naquite (FeSi); HSE06; μ_spin(Fe) 2.05 μB